First-principles data

DFT-PBE gives titanium monosilicide (TiSi) (space group Cmmm) ([100] axis strained uniaxially by +2%) (remark: without LO-TO splitting) an ω_max(Γ) of 350 cm^-1.